Simulation summary

Task: estimate the HSE06@PBE result for GaBiO4 [P3121] (-1.5% biaxial strain in the (0001) plane).
Answer: calculated lowest direct bandgap 2.344 eV

Task: estimate the DFT-r2SCAN result for Al4 As2 N1 P1 [Cm].
Answer: calculated lowest direct bandgap 0.398 eV

Q: What does GW (G₀W₀@PBE) give for CdTiO2Cl2 [Pmm2]?
A: The calculated lowest direct bandgap is 4.194 eV.

Task: estimate the DFT (LDA) result for ordered Sn0.125Ge0.125Si0.75 [R3m] (+2.4% biaxial strain in the (0001) plane) (remark: doubtful: the gap is so narrow that the bands may be crossed or inverted).
Answer: calculated lowest direct bandgap 0.317 eV